Computed values

Formula & Theory & ZPL position [eV] \\
\hline
hBN:C,O [C_B at (1,1) + C_N at (0,0), (1,0) + O_N at (0,-1), strain ε = (+3%, +3%)] & ΔSCF with r2SCAN (spin-purified singlet) & 2.766 \\